DFT results

[RS-DDH] rhombohedral SrMnF6 (space group #166): calculated band gap = 6.78 eV
[DFT-PBEsol] tetragonal Ba2MgAl7 (space group #115), neutral aluminum-site vacancy (site 1 of 5), relative to the pure elements, supercell of 30 atoms: defect formation energy = 2.14 eV